Calculated properties

PBEsol predicts that Cu$_2$HgSiSSe$_3$(010) in #8 (d$_{slab}$ = 4.0 Å) has an electron affinity of 4.46 eV. PBEsol gives Sr$_4$SSe$_3$(110) in #13 (d$_{slab}$ = 11.0 Å) an electron affinity of 2.36 eV. r2SCAN+rVV10+SOC predicts that an isolated sheet of WSTe in #160 (1 monolayer) (remark: doubtful) has an electron affinity of 4.59 eV. HSE06 predicts that an isolated sheet of CoTeBr in #12 (number of layers: 5) has an electron affinity of 4.17 eV. PBEsol+D3(BJ) predicts that the (010) face of lithium orthoantimonate (Li$_3$SbO$_4$) in #13 (d$_{slab}$ = 12.2 Å) has an electron affinity of 4.36 eV. HSE06 predicts that CdGa$_2$GeO$_6$(001) in #15 (d$_{slab}$ = 10.5 Å) has an electron affinity of 4.81 eV. PBEsol gives the (110) face of zinc cyanamide (ZnCN$_2$) in #122 (d$_{slab}$ = 15.5 Å) an electron affinity of 3.09 eV. HSE06 gives CdHg$_2$STe$_2$(100) in #44 (d$_{slab}$ = 11.2 Å) an electron affinity of 4.36 eV. HSE06 predicts that RbInPo(001) in #63 (d$_{slab}$ = 8.3 Å) has an electron affinity of 2.75 eV. HSE06 predicts that a film, in (001) orientation, of AgBS$_2$ (around 9 Å in thickness, indices relative to the ordered structure's axes) has an electron affinity of 3.85 eV. r²SCAN predicts that the (010) surface of InBiS2 in C2/m (5.6 Å film) has an electron affinity of 4.47 eV. optB88-vdW predicts that the (11-20) surface of HgZn3Se4 in P3m1 (6.1 Å film) has an electron affinity of 4.03 eV. r²SCAN predicts that CaZnO$_2$(001) in #62 (d$_{slab}$ = 10.7 Å) has an electron affinity of 3.79 eV. r²SCAN gives BiInS$_3$(001) in #62 (d$_{slab}$ = 6.5 Å) an electron affinity of 3.98 eV. HSE06 gives RbNbCl$_6$(11$\bar{2}$0) in #148 (d$_{slab}$ = 4.7 Å) an electron affinity of 4.74 eV. PBEsol gives Ca$_2$Hf$_3$O$_8$(110) in #12 (d$_{slab}$ = 10.9 Å) an electron affinity of 2.25 eV.